With revPBE+D3(BJ), we obtain for wurtzite InSb [P6₃mc] ((112̄0) biaxial strain, ε = -0.5%) an E_strained − E_unstrained of 0.415 meV per atom and an average in-plane stress (tensile positive) of -0.392 GPa.